DFT results

| Crystal | Space group | Functional | Result |
|---|---|---|---|
| BaAuAlGe2 | I4mm | r2SCAN meta-GGA | Ba 5d partial density of states at the Fermi level per eV per Ba atom 0.24; Au 5d partial density of states at the Fermi level per eV per Au atom 0.097; Al 3p partial density of states at the Fermi level per eV per Al atom 0.22; Ge 4s partial density of states at the Fermi level per eV per Ge atom 0.045; Ge 4p partial density of states at the Fermi level per eV per Ge atom 0.36 |
| Lu₅Ge₃O | I4/mcm | r2SCAN meta-GGA | Lu 5d partial density of states at the Fermi level per eV per Lu atom 0.64; Lu 4f partial density of states at the Fermi level per eV per Lu atom 0.002; Ge 4s partial density of states at the Fermi level per eV per Ge atom 0.009; Ge 4p partial density of states at the Fermi level per eV per Ge atom 0.087; O 2p partial density of states at the Fermi level per eV per O atom 0.039 |